First-principles data

## LaRu2GeSi [I4mm]
r2SCAN results
stiffness matrix element C11: 241 GPa
stiffness matrix element C12: 115 GPa
stiffness matrix element C13: 71.9 GPa
stiffness matrix element C33: 163 GPa
stiffness matrix element C44: 69.4 GPa
stiffness matrix element C66: 105 GPa

## orthorhombic Mn6Co5Ge [Cmmm]
r2SCAN results
stiffness matrix element C11: 268 GPa
stiffness matrix element C12: 3.6 GPa
stiffness matrix element C13: 52.8 GPa
stiffness matrix element C22: 281 GPa
stiffness matrix element C23: 64.2 GPa
stiffness matrix element C33: 160 GPa

## monoclinic La4CNF2 [P2/m]
r2SCAN results
stiffness matrix element C11: 159 GPa
stiffness matrix element C12: 54.7 GPa
stiffness matrix element C13: 60.2 GPa
stiffness matrix element C22: 160 GPa
stiffness matrix element C23: 61.7 GPa
stiffness matrix element C33: 106 GPa

## monoclinic NdP5O14 [P21/c]
r2SCAN results
stiffness matrix element C44: 30.4 GPa
stiffness matrix element C55: 52.9 GPa
stiffness matrix element C66: 27.3 GPa
stiffness matrix element C15: -14.3 GPa
stiffness matrix element C25: -7.4 GPa
stiffness matrix element C35: -17.4 GPa

## orthorhombic TmPtSi [Pnma]
r2SCAN results
stiffness matrix element C44: 94.5 GPa
stiffness matrix element C55: 76.1 GPa
stiffness matrix element C66: 54.4 GPa

## hexagonal Ti4SnC2Se [P-6m2]
r2SCAN results
stiffness matrix element C11: 292 GPa
stiffness matrix element C12: 90.9 GPa
stiffness matrix element C13: 80.0 GPa
stiffness matrix element C33: 303 GPa
stiffness matrix element C44: 114 GPa

## triclinic Ti4TaNb2 [P-1]
r2SCAN results
stiffness matrix element C44: 40.2 GPa
stiffness matrix element C55: 32.4 GPa
stiffness matrix element C66: 45.7 GPa
stiffness matrix element C14: -0.7 GPa
stiffness matrix element C15: -2.3 GPa
stiffness matrix element C16: 2.4 GPa

## double perovskite Sr2CdTeO6
r2SCAN results
stiffness matrix element C44: 65.7 GPa
stiffness matrix element C55: 58.0 GPa
stiffness matrix element C66: 48.7 GPa
stiffness matrix element C15: 2.0 GPa
stiffness matrix element C25: -7.1 GPa
stiffness matrix element C35: 8.4 GPa

## tetragonal TaZn2Ga [P4/mmm]
r2SCAN results
stiffness matrix element C11: 265 GPa
stiffness matrix element C12: 98.3 GPa
stiffness matrix element C13: 89.4 GPa
stiffness matrix element C33: 252 GPa
stiffness matrix element C44: 96.4 GPa
stiffness matrix element C66: 92.1 GPa

## rhombohedral Ca2YBiO6 [R-3]
r2SCAN results
stiffness matrix element C11: 243 GPa
stiffness matrix element C12: 101 GPa
stiffness matrix element C13: 70.9 GPa
stiffness matrix element C33: 169 GPa
stiffness matrix element C44: 67.6 GPa
stiffness matrix element C14: -7.1 GPa

## Mn3Pd4Ga [I4/mmm]
r2SCAN results
stiffness matrix element C11: 196 GPa
stiffness matrix element C12: 109 GPa
stiffness matrix element C13: 125 GPa
stiffness matrix element C33: 200 GPa
stiffness matrix element C44: 88.3 GPa
stiffness matrix element C66: 88.0 GPa

## orthorhombic FeSeO4 [Cmcm]
r2SCAN+U results
stiffness matrix element C44: 46.5 GPa
stiffness matrix element C55: 45.1 GPa
stiffness matrix element C66: 31.9 GPa

## triclinic NpH3CPO5 [P-1]
r2SCAN+rVV10 results
stiffness matrix element C24: -5.4 GPa
stiffness matrix element C25: -6.5 GPa
stiffness matrix element C26: -16.2 GPa
stiffness matrix element C34: -9.5 GPa
stiffness matrix element C35: -23.1 GPa
stiffness matrix element C36: -2.7 GPa

## monoclinic AgV2(PO4)(P2O7) [C2/c]
r2SCAN+U results
stiffness matrix element C46: -16.7 GPa

## Ba8AuO2 [C2/m]
r2SCAN+rVV10 results
stiffness matrix element C11: 15.5 GPa
stiffness matrix element C12: 10.8 GPa
stiffness matrix element C13: 6.7 GPa
stiffness matrix element C22: 14.6 GPa
stiffness matrix element C23: 5.3 GPa
stiffness matrix element C33: 15.6 GPa

## MnPd4Au [Cmmm]
r2SCAN results
stiffness matrix element C44: 80.1 GPa
stiffness matrix element C55: 80.6 GPa
stiffness matrix element C66: 81.7 GPa